DFT results

crystal, symmetry, system, theory, remark, surface energy per unit area [J/m^2]
(110)-oriented Li3Mg2 surface, C2/m, 9.1 Å film, PBE, -, 0.66
WGeSi, Fmm2, "(010) surface, 20.9 Å film", MACE-MPA-0 (machine-learned potential), -, 1.47
In2AlNSb2, I-4m2, "(100) surface, 4.1 Å film", PET-OMAD-S (machine-learned potential), -, 0.41
HfTiSbP, P63mc, "(11-20) surface, 7.5 Å film", PET-OMat-S (machine-learned potential), -, 1.42
(110)-oriented L10 NiPd surface, P4/mmm, 3.8 Å film, PBEsol, -, 2.08
(010)-oriented Ag3CuSn2 surface, Immm, 6.3 Å film, r2SCAN, doubtful: it includes the strain energy of another functional's geometry, 0.75
(110)-oriented ordered Mg0.5Zn0.5O surface, P4/mmm, 10.5 Å film, PBE, doubtful: it includes the strain energy of another functional's geometry, 0.55
(11-20)-oriented GaInPSb surface, P3m1, 8.5 Å film, SevenNet-l3i5 (machine-learned potential), -, 0.21
(010)-oriented beta-P2W surface, -, 11.1 Å film, MACE-MPA-0 (machine-learned potential), -, 1.21
(010)-oriented AlGa3N2P2 surface, Cm, 3.5 Å film, r²SCAN+D3(BJ), doubtful: it includes the strain energy of another functional's geometry, 0.83
SnSi2O6, C2/c, "(001) surface, 5.1 Å film", rigid-ion Morse (force field), -, 2.08
(100)-oriented α-PbO2-type GeO2 surface, -, 4.4 Å film, PBE, -, 1.13
(110)-oriented O2SZn3 surface, Cmc2_1, 15.5 Å film, PET-OMat-S (machine-learned potential), -, 0.53
FeAsS, P21/c, "(001) surface, 7.9 Å film", PW91, doubtful: it includes the strain energy of another functional's geometry, 1.17
BiP, R3m, "(11-20) surface, 6.1 Å film", SCAN, doubtful: it includes the strain energy of another functional's geometry, 0.58
(010)-oriented AsNbPTa surface, Imm2, 8.5 Å film, PET-OMat-S (machine-learned potential), -, 2.41